Computed values

- decomposition of surface-bound Ru(CH3)Cl(CO)3 to surface-bound RuCl(CO)3 and CH3 on aluminum-terminated RuAl(100): rev-vdW-DF2 (remark: this method puts whole depositions too far uphill) reaction energy (each species adsorbed separately) -0.93 eV
- the reaction MoCpN(CO)* → MoN(CO)* + (Cp)* on Mo(110): optB88-vdW//rev-vdW-DF2 (remark: this method puts whole depositions too far uphill) reaction energy (each species adsorbed separately) 0.46 eV
- conversion of Ti(CH3CH(CH2)CH3)F3* + H* to TiF3* + CH3CH(CH3)CH3* over the Al-terminated (110) surface of Al3Ti: RPBE//rev-vdW-DF2 (remark: this method puts whole depositions too far uphill) reaction energy (each species adsorbed separately) -0.49 eV
- decomposition of adsorbed Si(CH3)2 to adsorbed SiCH3 and adsorbed CH3 on Al-terminated θ-CuAl2(001): RPBE//rev-vdW-DF2 (remark: not checked against measurements) reaction energy (each species adsorbed separately) -0.07 eV